DFT results

Q: What does DFT-PBEsol give for ZnO (space group P63mc) (wurtzite structure, in biaxial tension in (0001), equal strains in the plane, free along its normal)?
A: The mean in-plane Cauchy stress at a biaxial strain of 0.8% is 1.70 GPa, the mean in-plane Cauchy stress at a biaxial strain of 2% is 4.17 GPa, the mean in-plane Cauchy stress at a biaxial strain of 4% is 7.80 GPa, the mean in-plane Cauchy stress at a biaxial strain of 5% is 9.21 GPa, the mean in-plane Cauchy stress at a biaxial strain of 6% is 10.2 GPa and the mean in-plane Cauchy stress at a biaxial strain of 6.5% is 10.3 GPa.

Task: estimate the DFT-PBEsol result for tetragonal TiAl (space group P4/mmm) (L1₀, equal biaxial tensile strain in (110), normal direction relaxed).
Answer: mean in-plane Cauchy stress at a biaxial strain of 0.8% 1.74 GPa, mean in-plane Cauchy stress at a biaxial strain of 2% 4.27 GPa and mean in-plane Cauchy stress at a biaxial strain of 4% 8.19 GPa

Q: What does DFT-PBEsol give for hexagonal Co (space group P6₃/mmc) ((101̄0) biaxial tension, equal in-plane strains, zero out-of-plane normal stress)?
A: The mean in-plane Cauchy stress at a biaxial strain of 0.8% is 3.38 GPa, the mean in-plane Cauchy stress at a biaxial strain of 2% is 8.05 GPa, the mean in-plane Cauchy stress at a biaxial strain of 4% is 14.5 GPa and the mean in-plane Cauchy stress at a biaxial strain of 6% is 19.7 GPa.

Task: estimate the DFT-r2SCAN result for cubic SiC (space group F4̄3m) ((100) biaxial tension, equal in-plane strains, zero out-of-plane normal stress).
Answer: mean in-plane Cauchy stress at a biaxial strain of 12% 38.3 GPa, mean in-plane Cauchy stress at a biaxial strain of 14% 42.4 GPa, mean in-plane Cauchy stress at a biaxial strain of 16% 45.9 GPa, mean in-plane Cauchy stress at a biaxial strain of 18% 48.8 GPa, mean in-plane Cauchy stress at a biaxial strain of 20% 51.0 GPa and mean in-plane Cauchy stress at a biaxial strain of 22% 52.6 GPa